First-principles data

- La-Ni-In compound La3Ni4In4 [#71]: r2SCAN ΔEf -0.43 eV/atom
- Hf-Co-Ga compound HfCo4Ga3 [#123]: r2SCAN ΔEf -0.30 eV/atom
- rhodium vanadium sulfide (RhV2S4) [#12]: r2SCAN ΔEf -1.03 eV/atom
- yttrium iron selenide (Y3FeSe) [#11]: r2SCAN ΔEf -0.73 eV/atom
- Y-Cu-Ag compound Y2CuAg [#38]: r2SCAN ΔEf -0.24 eV/atom
- Y-Pd compound Y2Pd [#139]: r2SCAN ΔEf -0.56 eV/atom
- actinium cobalt iridium oxide (AcCoIrO6) [#149]: r²SCAN+U ΔEf -1.81 eV/atom
- PbBiO2F [P3m1]: r²SCAN+rVV10 ΔEf -1.69 eV/atom
- ytterbium iron aluminum silicide (Yb5Fe4Al17Si6) [#123]: r2SCAN ΔEf -0.30 eV/atom
- copper scandium tin selenide (CuScSnSe3) [#11]: r2SCAN ΔEf -0.97 eV/atom
- Zr6C2O3N [C2/m]: r2SCAN ΔEf -2.08 eV/atom
- Ba2Cu2Al [R-3m]: r²SCAN+rVV10 ΔEf -0.16 eV/atom